Computed values

HSE06 predicts that Br on O's site in beta-Ga2O3 (C2/m) (charge +2, spin 1/2, on the O site with 3 Ga at a mean 1.91 Å, about C1 symmetry) (remark: this charge is never the stable one) has a net unpaired spin on all bromine atoms combined of 0.25 electrons, a net unpaired spin on all gallium atoms combined of 0.00 electrons and a net unpaired spin on all oxygen atoms combined of 0.75 electrons.